First-principles data

At the r²SCAN level, potassium barium copper sulfide (K3BaCu7S6) (C2/m) shows a K 3p orbital occupancy per atom of 6.0, an occupied K 3p band center relative to the valence band maximum of -14.46 eV, a Ba 5p orbital occupancy per atom of 6.0, an occupied Ba 5p band center relative to the valence band maximum of -13.19 eV, a Cu 3d orbital occupancy per atom of 9.7 and an occupied Cu 3d band center relative to the valence band maximum of -2.46 eV.

According to r²SCAN, niobium germanide (Nb2Ge) (I4/mmm) has an unscreened plasma energy of the conduction electrons of 4.34 eV, a lowest principal unscreened plasma frequency of 3.53 eV, a lowest plasmon frequency of 19.52 eV, a plasmonic figure of merit −ε′/ε″ at 633 nm of 0.10, a solar absorptance of an opaque sample of 40 % and a light transmittance τ_v of a 10 nm layer of 22 %.

According to r²SCAN, intermetallic Nb4MoIr5 (P4/mmm) has a real dielectric function ε_1(633 nm) of 12 and a dielectric loss factor ε″ at 633 nm wavelength of 27.

At the r2SCAN+U level, Rb7GdFe6O2(PO4)8 (P-1) shows a VBM offset between the two spin channels of 0.11 eV and a width of the fully spin-polarized energy window above the CBM of 0.01 eV.